Simulation summary

crystal & space group & system & theory & remark & surface energy per unit area [J m⁻²] \\
\hline
tetragonal Ti$_2$ZrHfAs$_2$(100) slab & I4mm, tetragonal & 3.7 Å film & PBEsol & - & 2.09 \\
Pt3Si & C2/m & (110) surface, 13.6 Å film & r2SCAN+SOC & doubtful: it includes the strain energy of another functional's geometry & 1.52 \\